Task: estimate the hybrid DFT (HSE06) result for (NH4)2Mo4O13 (P-1).
Answer: computed E_gap 4.60 eV

Q: What does DFT (r2SCAN) give for Ba3 O9 Th1 Zr2 (P-3m1)?
A: The nearest-neighbour bond length d(Zr–O) is 2.08 Å, the nearest-neighbour bond length d(Th–O) is 2.28 Å and the nearest-neighbour bond length d(Ba–O) is 2.96 Å.

Q: What does DFT (r2SCAN) give for Hf2 Pt9 Sc1 (P4/mmm)?
A: The density of states at the Fermi level is 0.32 per eV per atom.

Task: estimate the DFT (r2SCAN) result for Sr4N2BrCl (P2/m).
Answer: nearest-neighbour bond length d(Sr–N) 2.61 Å, nearest-neighbour bond length d(Sr–Cl) 3.18 Å and nearest-neighbour bond length d(Sr–Br) 3.20 Å

Task: estimate the r2SCAN+U result for Cu1 Mn1 O6 Ru1 (P-31c).
Answer: magnetisation μ_0M 0.52 T and spin polarization at E_F 100 %

Q: What does r2SCAN+rVV10 give for Br1 Cl1 Zn1 (Cmc21)?
A: The E_form is -1.22 eV atom⁻¹.

Q: What does r2SCAN+rVV10 give for C10H8Er2N4O14S (C2/c)?
A: The electron effective mass m* (in-plane) is 6.0 m0, the density-of-states mass of conduction electrons is 12 m0, the 300 K effective density of conduction-band states N_C is 1e+21 cm⁻³, the CB1–CB2 separation is 0.00 eV, the hole effective mass is 4.5 m0 and the in-plane effective mass of holes is 3.1 m0.

Q: What does r2SCAN+rVV10 give for Cs5AsP4S12 (P42/m)?
A: The E_above_hull is 0.0 meV atom⁻¹, the atomisation energy per atom is 3.55 eV atom⁻¹ and the ρ_calc is 3.18 g/cc.